Task: estimate the HISS + transition-state theory with a kT/h prefactor result for an In dangling bond (backed by two As and two O) near the interface of Al2O3 on In-terminated InAs(001) (1.0 Å into the InAs from interface 1, the upper cation-terminated (001) face of InAs against Al2O3, total charge +1, reaction: In-H + H in a bond of the channel → bare In + H2) (remark: one path at one site in one model; the bonds that change differ from those named; not checked against measurements).
Answer: log10 of the zero-point-corrected forward rate per second (at 125 °C) 3.7, log10 of the zero-point-corrected forward rate per second (at 400 °C) 7.7, log10 of the zero-point-corrected reverse rate per second (at 125 °C) -7.3 and log10 of the zero-point-corrected reverse rate per second (at 400 °C) 1.2

Q: What does r²SCAN + transition-state theory with a kT/h prefactor give for a vacant O site near the interface of orthorhombic-phase Hf0.5Zr0.5O2(100) on amorphous SiO2 (3.0 Å into the orthorhombic Hf0.5Zr0.5O2 from interface 1, total charge +2, reaction: H in the O vacancy + H on a nearby anion → the vacancy + H2) (remark: one path at one site in one model; the reactants have a lower arrangement; not checked against measurements)?
A: The log10 of the zero-point-corrected forward rate per second (at 125 °C) is 8.1 and the log10 of the zero-point-corrected forward rate per second (at 400 °C) is 10.3.

Task: estimate the RPBE + transition-state theory with a kT/h prefactor result for an interfacial O vacancy in the SiO2/Si(001) model 3 (5.7 Å into the amorphous SiO2 from interface 1, total charge 0, reaction: Si-Si + NH3 → Si-NH2 + H-Si) (remark: one path at one site in one model; an end point may not be fully relaxed; may include a change elsewhere in the stack; more than one step, with one saddle converged; the path dips below its start; not checked against measurements).
Answer: log10 of the zero-point-corrected forward rate per second (at 125 °C) -8.0 and log10 of the zero-point-corrected forward rate per second (at 400 °C) 0.8

Task: estimate the HSE06 + transition-state theory with a kT/h prefactor result for an N dangling bond bonded to three Ga, close to the interface of Si3N4 on polar Al0.25Ga0.75N faces (0.9 Å into the Al0.25Ga0.75N from interface 2, the N face, (000-1), of Al0.25Ga0.75N against Si3N4, total charge 0, reaction: N-H → bare N + H on a nearby anion) (remark: one path at one site in one model; not checked against measurements).
Answer: log10 of the zero-point-corrected forward rate per second (at 125 °C) 9.0, log10 of the zero-point-corrected forward rate per second (at 400 °C) 10.8, log10 of the zero-point-corrected reverse rate per second (at 125 °C) 10.3 and log10 of the zero-point-corrected reverse rate per second (at 400 °C) 11.6

Task: estimate the HSE06 + transition-state theory with a kT/h prefactor result for an interfacial Ge dangling bond (Si₂Ge back-bonds) at SiO2 on unstrained Si0.75Ge0.25(001) (1.4 Å into the Si0.75Ge0.25 from interface 1, total charge 0, reaction: Ge• + H2O → Ge-OH + H) (remark: one path at one site in one model; the bonds that change differ from those named; the released atom ends up bonded, not free; more than one step, with one saddle converged; not checked against measurements).
Answer: log10 of the zero-point-corrected forward rate per second (at 125 °C) -6.4 and log10 of the zero-point-corrected forward rate per second (at 400 °C) 1.7

Task: estimate the HSE06+D3(BJ) + transition-state theory with a kT/h prefactor result for a dangling bond on an O atom bonded to two Hf, near the interface between amorphous HfO2 and 1L MoS2 (1.2 Å into the amorphous HfO2 from interface 1, total charge 0, reaction: O-H + H′2 → O-H′ + HH′) (remark: one path at one site in one model; not checked against measurements).
Answer: log10 of the zero-point-corrected forward rate per second (at 125 °C) -1.8, log10 of the zero-point-corrected forward rate per second (at 400 °C) 4.5, log10 of the zero-point-corrected reverse rate per second (at 125 °C) -1.8 and log10 of the zero-point-corrected reverse rate per second (at 400 °C) 4.4

Task: estimate the r²SCAN + transition-state theory with a kT/h prefactor result for a Ga dangling bond (backed by three As) near the interface of HfO2 on GaAs(110) (1.0 Å into the GaAs from interface 1, the upper (110) face of GaAs against HfO2, total charge 0, reaction: Ga-H → bare Ga + H in a nearby bond) (remark: one path at one site in one model; the bonds that change differ from those named; not checked against measurements).
Answer: log10 of the zero-point-corrected forward rate per second (at 125 °C) -8.1, log10 of the zero-point-corrected forward rate per second (at 400 °C) 0.7, log10 of the zero-point-corrected reverse rate per second (at 125 °C) 6.9 and log10 of the zero-point-corrected reverse rate per second (at 400 °C) 9.6

Task: estimate the HISS + transition-state theory with a kT/h prefactor result for a Si dangling bond backed by two Si and one Ge near the SiO2/Si0.5Ge0.5(001) interface, with the Si0.5Ge0.5 strained to Si (0.8 Å into the Si0.5Ge0.5 from interface 2, total charge +1, reaction: Si-H + H in a bond of the channel → bare Si + H2) (remark: one path at one site in one model; the H2 is bound to the site; the reactants have a lower arrangement; the same calculation in HSE06 missed its lab check).
Answer: log10 of the zero-point-corrected forward rate per second (at 125 °C) 1.8 and log10 of the zero-point-corrected forward rate per second (at 400 °C) 6.6

Task: estimate the RPBE + transition-state theory with a kT/h prefactor result for an O dangling bond (backed by one Si) near the interface of amorphous SiO2 on monolayer MoS2 (2.4 Å into the amorphous SiO2 from interface 2, total charge 0, reaction: O-H → bare O + H on a nearby anion) (remark: one path at one site in one model; not checked against measurements).
Answer: log10 of the zero-point-corrected forward rate per second (at 125 °C) -15.0 and log10 of the zero-point-corrected forward rate per second (at 400 °C) -3.3

Q: What does r²SCAN + transition-state theory with a kT/h prefactor give for C_3≡C• dangling bond near the interface of SiO2 on diamond(111) (0.7 Å into the diamond from interface 2, total charge 0, reaction: C• + H2 → C-H + H) (remark: one path at one site in one model; not checked against measurements)?
A: The log10 of the zero-point-corrected forward rate per second (at 125 °C) is 7.7, the log10 of the zero-point-corrected forward rate per second (at 400 °C) is 10.1, the log10 of the zero-point-corrected reverse rate per second (at 125 °C) is 8.3 and the log10 of the zero-point-corrected reverse rate per second (at 400 °C) is 10.4.

Task: estimate the r²SCAN+rVV10 + transition-state theory with a kT/h prefactor result for a regular Al-O bond near the interface of orthorhombic HfO2(100) on amorphous Al2O3 (1.1 Å into the amorphous Al2O3 from interface 1, total charge 0, reaction: Al-O + H2 → Al-H + H-O) (remark: one path at one site in one model; may include a change elsewhere in the stack; r2SCAN's zero-point terms may not suit the hybrids; not checked against measurements).
Answer: log10 of the zero-point-corrected forward rate per second (at 125 °C) 4.2, log10 of the zero-point-corrected forward rate per second (at 400 °C) 8.0, log10 of the zero-point-corrected reverse rate per second (at 125 °C) 7.9 and log10 of the zero-point-corrected reverse rate per second (at 400 °C) 10.2

Q: What does RPBE + transition-state theory with a kT/h prefactor give for a Si3≡Si• dangling bond near the HfSiO4/Si(001) interface (0.5 Å into the Si from interface 2, the lower (001) face of Si against HfSiO4, total charge 0, reaction: Si• + HF → Si-F + H) (remark: one path at one site in one model; the released atom ends up bonded, not free; not checked against measurements)?
A: The log10 of the zero-point-corrected forward rate per second (at 125 °C) is 0.9, the log10 of the zero-point-corrected forward rate per second (at 400 °C) is 6.0, the log10 of the zero-point-corrected reverse rate per second (at 125 °C) is -4.6 and the log10 of the zero-point-corrected reverse rate per second (at 400 °C) is 2.8.